First-principles data

r2SCAN run on MnCu2SiO5 in P4/nmm finished: calculated gap between filled and empty bands at the mesh's k-points, which can be wider than the band gap (0 if under 0.1 eV) = 0.00 eV
PBE+U run on EuRh6Si4 in No. 187 finished: calculated gap between filled and empty bands at the mesh's k-points, which can be wider than the band gap (0 if under 0.1 eV) = 0.00 eV
r2SCAN run on Cs4Fe2O5 in No. 15 finished: calculated gap between filled and empty bands at the mesh's k-points, which can be wider than the band gap (0 if under 0.1 eV) = 2.38 eV
r2SCAN run on V4CdO8 in No. 12 finished: calculated gap between filled and empty bands at the mesh's k-points, which can be wider than the band gap (0 if under 0.1 eV) = 0.00 eV
PBE+U run on BaFe2Ge2O8 in No. 165 finished: calculated gap between filled and empty bands at the mesh's k-points, which can be wider than the band gap (0 if under 0.1 eV) = 3.29 eV
PBE+U run on SrGd2O4 in No. 62 finished: calculated gap between filled and empty bands at the mesh's k-points, which can be wider than the band gap (0 if under 0.1 eV) = 3.61 eV
r2SCAN run on Li4Mn3O8 in No. 166 finished: calculated gap between filled and empty bands at the mesh's k-points, which can be wider than the band gap (0 if under 0.1 eV) = 1.79 eV
PBE run on ScFe2P2 in No. 129 finished: calculated gap between filled and empty bands at the mesh's k-points, which can be wider than the band gap (0 if under 0.1 eV) = 0.00 eV